Simulation summary

compound	space group	case	theory	remark	result
Ag₂NiV₃O₁₀	#6	-	DFT (r2SCAN)	-	net spin moment 0.1 μB/atom
Ge2HfN4	Cc	+1.5% biaxial strain in the (100) plane, other dimensions held	DFT (PBEsol)	-	E_strained − E_unstrained 6.814 meV atom⁻¹; avg. in-plane stress (+ = tension) 6.026 GPa
GaAlO₃	#167	using the InAlO₃ cell parameters	DFT (r2SCAN)	-	hole effective mass (harmonic mean over directions) 0.724 m_e
CsGaRe₂O₆	#123	+2.25% [100]/[001] shear strain	DFT (PBEsol)	doubtful: the run may have ended in a false, metastable or unconverged electronic or spin state	net spin moment 0.0 μB/atom
NaMg₄LaSb₄	#10	using the NaMg₄LaBi₄ cell parameters	PBEsol+D3(BJ)	-	hole effective mass (harmonic mean over directions) 0.237 m_e
LiPF6	R-3	-	DFT-LDA	-	computed electronic band gap 8.1 eV
NaLiMg₂F₆	#38	biaxially strained by +2% in the (100) plane, cell otherwise fixed	PET-OMat-S (machine-learned potential)	-	E_strained − E_unstrained 3.323 meV atom⁻¹; avg. in-plane stress (+ = tension) 2.254 GPa
In₂SeS	#6	biaxially strained by -1.2% in the (001) plane	PBE+D3(BJ)	-	longest S–X distance (X = first-shell neighbor) 2.543 Å; ε_zz (z normal to the (001) plane) 0.988 %
HfZrN₂	#187	uniaxial strain ε = +1.6% along [1-100]	DFT (PBE)	-	average DOS within approximately ±0.2 eV of the Fermi level 0.255 states/eV per atom
GaTe	-	sheet	PBE0@PBE	-	electron affinity (EA) 3.2 eV
Heusler Co₂MnSb	-	-	DFT (PBEsol)	-	atomic volume 13 Å^3/atom
Sr2ZrTiO6	P4/mcc	-	hybrid DFT (HSE06)	-	computed lowest direct bandgap 4.161 eV